GeSc2Te4 (R-3m)
functional: DFT (LDA)
K0: 38 GPa

Zn2InAl3O8 (Cm)
functional: optB88-vdW
CBM effective mass: 0.29 mₑ

PbSnSTe (No. 160)
functional: DFT-PBE
c11: 65.06 GPa
c12: 28.36 GPa
c13: 21.79 GPa
c33: 38.34 GPa
c44: -1.95 GPa

rutile SnO2 (P42/mnm), -2.4% biaxial strain in the (110) plane
functional: PET-MAD-S 1.6 (machine-learned potential)
minimum optical phonon frequency ω_min at the Γ point (imaginary modes negative): 31.37 cm⁻¹

LaRu2Ge2 (No. 139), under an applied pressure of 8 GPa
functional: DFT-PBE
density of states within about 0.2 eV of the Fermi energy: 0.457 states/eV per atom

PdCuAuSn (F-43m), at 5 GPa
functional: DFT-PBEsol
mean atomic volume: 15.6 Å³/atom

YSc2In2N5 (No. 166), biaxial ε∥ = +0.8%, (0001) plane
functional: PET-OMAD-S (machine-learned potential)
strain energy Es: 1.901 meV/atom
mean in-plane stress (negative in compression): 3.059 GPa

Pt4SiGe3 (No. 6), biaxial ε∥ = +3%, (100) plane
functional: LDA+SOC
density of states within about 0.2 eV of the Fermi energy: 0.343 states/eV per atom

Al6P5As (No. 21)
functional: DFT (LDA)
enthalpy of formation: -0.61 eV/atom

Mo4Ni2C (No. 227)
functional: DFT-PBE
magnetic moment per atom: 0.00 μ_B/atom

Cd5S4Se (No. 8), biaxial ε∥ = +2%, (010) plane
functional: PET-OMAD-S (machine-learned potential)
strain energy Es: 5.429 meV/atom
mean in-plane stress (negative in compression): 1.716 GPa

Li2CaSi (No. 123), P4/mmm chemical order, 33% hetero-pairs
functional: TPSS
remark: doubtful: it includes the strain energy of another functional's geometry
E − E(Fm-3m ordering): 334.3 meV/atom

LaYO3 (P3m1)
functional: revPBE
mean atomic volume: 15.5 Å³/atom

Ba4VOs2O12 (R-3m)
functional: DFT-r2SCAN
highest spin magnetic moment among all atomic sites: 1.340 μ_B

TaNSe (No. 14), -0.8% [010] uniaxial strain
functional: DFT-PBEsol
mean atomic volume: 14.3 Å³/atom

ScGaAlN3 (No. 156)
functional: WC
CBM effective mass: 0.46 mₑ